First-principles data

According to DFT-PBEsol, IrIn2BiO8 (Cmmm) (remark: not the ground state; doubtful: the moment doesn't fit the electron count, so bands are partly filled on this k-mesh) has a density of states N(E) averaged over approximately E_F ± 0.4 eV of 0.283 states/eV per atom, a spin polarisation of the electronic states near the Fermi level of 11.66 % and a maximum site-projected spin moment of 0.657 Bohr magnetons.

At the r2SCAN+D3(BJ)-ATM level, a neutral vacancy on the In sublattice (VIn) in Mg6In2N (Fm-3m) (simulation box of 72 atoms) shows a density of states N(E) averaged over approximately E_F ± 0.4 eV of 0.362 states/eV per atom.

At the DFT-PBEsol level, substitutional Hf on the Zr site (HfZr) in ZrMnFeP2 (I-4m2) (substitution level 1/5) shows a density of states N(E) averaged over approximately E_F ± 0.4 eV of 0.648 states/eV per atom.

At the DFT (r2SCAN) level, substitutional Cl on the Se site (ClSe) in In2GaTe2Se (C2) (substitution level 1/5) shows a density of states N(E) averaged over approximately E_F ± 0.4 eV of 0.352 states/eV per atom.

According to DFT-PBEsol, a neutral Ni vacancy (site 2 of 2) in Ni4Cu3 (I4/mmm) (35-atom cell) has a density of states N(E) averaged over approximately E_F ± 0.4 eV of 1.155 states/eV per atom, a spin polarisation of the electronic states near the Fermi level of -40.25 %, a total spin magnetic moment of the cell of 7.943 Bohr magnetons and a maximum site-projected spin moment of 0.458 Bohr magnetons.

At the hybrid DFT (HSE06) level, substitutional Ga on the Au site (GaAu) (site 2 of 3) in Sr2Au4InSn3 (C222) (substitution level 1/12) shows a density of states N(E) averaged over approximately E_F ± 0.4 eV of 0.319 states/eV per atom.

According to HISS, a neutral Ir vacancy (14-fold site) in Mg2Ta2Ir3 (R-3m) (28-atom cell) has a density of states N(E) averaged over approximately E_F ± 0.4 eV of 0.345 states/eV per atom.

According to DFT (r2SCAN), S substituting for O in Zr3NbO (Pm-3m) (1 in 8) has a density of states N(E) averaged over approximately E_F ± 0.4 eV of 0.750 states/eV per atom.

According to TM, Pd2Ge (P31m) has a density of states N(E) averaged over approximately E_F ± 0.4 eV of 0.252 states/eV per atom.

At the DFT (r2SCAN) level, Sr4Ti4O11 (Pmm2) shows a density of states N(E) averaged over approximately E_F ± 0.4 eV of 0.240 states/eV per atom, a spin polarisation of the electronic states near the Fermi level of 29.01 % and a maximum site-projected spin moment of 0.268 Bohr magnetons.

According to r2SCAN+D3(BJ), Mo2P3 (P-6m2) has a density of states N(E) averaged over approximately E_F ± 0.4 eV of 0.199 states/eV per atom.

At the optB88-vdW level, AgSbTe2 (P-3m1) shows a density of states N(E) averaged over approximately E_F ± 0.4 eV of 0.497 states/eV per atom.

At the TM level, substitutional Nb on the Pd site (NbPd) in delafossite PdCoO2 (R-3m) (substitution level 1/7) shows a density of states N(E) averaged over approximately E_F ± 0.4 eV of 0.307 states/eV per atom.

According to hybrid DFT (HSE06), substitutional Cl on the S site (ClS) in Hf4SeS (P-6m2) (substitution level 1/4) has a density of states N(E) averaged over approximately E_F ± 0.4 eV of 0.455 states/eV per atom.

According to AM05, Pb substituting for Ge in TaGe2 (P3212) (1 in 18) (remark: doubtful: the average over energy may be far from the value at the Fermi level itself, and can even change the other way) has a density of states N(E) averaged over approximately E_F ± 0.4 eV of 0.327 states/eV per atom.

At the N12 level, a neutral vacancy on the Sn sublattice (VSn) in Ca3AuSn3Ge2 (P31m) (simulation box of 27 atoms) shows a density of states N(E) averaged over approximately E_F ± 0.4 eV of 0.396 states/eV per atom.

According to WC, Si substituting for O (next to 1 Al and 2 W) in WAlO4 (Cmmm) (25% Si) has a density of states N(E) averaged over approximately E_F ± 0.4 eV of 0.320 states/eV per atom.

At the AM05 level, Ca2Pt2GaSn3 (Cm) shows a density of states N(E) averaged over approximately E_F ± 0.4 eV of 0.345 states/eV per atom.

According to DFT (r2SCAN), a neutral Ge-on-W antisite (next to 3 Ge and 7 Si) in VW4Ge2Si8 (Fmm2) (45-atom cell) has a density of states N(E) averaged over approximately E_F ± 0.4 eV of 0.191 states/eV per atom.

At the WC level, YSc2S3 (P-3m1) shows a density of states N(E) averaged over approximately E_F ± 0.4 eV of 0.523 states/eV per atom.

At the DFT (r2SCAN) level, Ru substituting for Pt in L12 Fe3Pt (Pm-3m) (1 in 8) shows a density of states N(E) averaged over approximately E_F ± 0.4 eV of 0.853 states/eV per atom, a spin polarisation of the electronic states near the Fermi level of -71.22 % and a maximum site-projected spin moment of 3.126 Bohr magnetons.

According to r2SCAN+rVV10, Ni substituting for Pd in ScCoPdZn (F-43m) (1 in 8) has a density of states N(E) averaged over approximately E_F ± 0.4 eV of 0.450 states/eV per atom.

According to AM05, CoPdP (P4/nmm) has a density of states N(E) averaged over approximately E_F ± 0.4 eV of 0.304 states/eV per atom.

At the DFT-PBEsol level, substitutional Fe on the Mn site (FeMn) in MnIr3 (I4/mmm) (substitution level 1/8) shows a density of states N(E) averaged over approximately E_F ± 0.4 eV of 0.915 states/eV per atom, a spin polarisation of the electronic states near the Fermi level of -2.12 %, a total spin magnetic moment of the cell of 0.288 Bohr magnetons and a maximum site-projected spin moment of 2.490 Bohr magnetons.

At the DFT (r2SCAN) level, a neutral O interstitial (O_i) in Zr4SnPN2 (P-6m2) (simulation box of 32 atoms) shows a density of states N(E) averaged over approximately E_F ± 0.4 eV of 0.334 states/eV per atom.

At the DFT (r2SCAN) level, Sc2Te (P4/nmm) shows a density of states N(E) averaged over approximately E_F ± 0.4 eV of 0.803 states/eV per atom.

At the DFT (r2SCAN) level, Cr substituting for Mn (next to 6 Co and 6 Mn) in MnFe2Co2 (P3m1) (16.7% Cr) (remark: doubtful) shows a density of states N(E) averaged over approximately E_F ± 0.4 eV of 1.163 states/eV per atom, a spin polarisation of the electronic states near the Fermi level of -39.12 %, a total spin magnetic moment of the cell of 59.32 Bohr magnetons and a maximum site-projected spin moment of 2.737 Bohr magnetons.

At the rVV10 level, 1T-TiS2 (P-3m1) shows a density of states N(E) averaged over approximately E_F ± 0.4 eV of 0.248 states/eV per atom.

At the DFT (r2SCAN) level, ZrTiPt2Si2 (Pmc21) (remark: doubtful: the average over energy may be far from the value at the Fermi level itself, and can even change the other way) shows a density of states N(E) averaged over approximately E_F ± 0.4 eV of 0.323 states/eV per atom.

At the DFT (r2SCAN) level, a neutral W-on-Mo antisite defect (WMo) in a sheet of WMo2O8 (simulation box of 33 atoms) shows a density of states N(E) averaged over approximately E_F ± 0.4 eV of 0.268 states/eV per atom.

At the DFT (r2SCAN) level, La2RuPt3P4 (P-4m2) shows a density of states N(E) averaged over approximately E_F ± 0.4 eV of 0.430 states/eV per atom.

According to DFT-PBEsol, substitutional Ag on the Ni site (AgNi) (site 1 of 4) in FeNi7 (P-6m2) (with 3.57% silver) (remark: doubtful: differences from other cells or methods may come from unequal k-meshes, smearings or other settings) has a density of states N(E) averaged over approximately E_F ± 0.4 eV of 1.463 states/eV per atom, a spin polarisation of the electronic states near the Fermi level of -58.50 % and a total spin magnetic moment of the cell of 25.64 Bohr magnetons.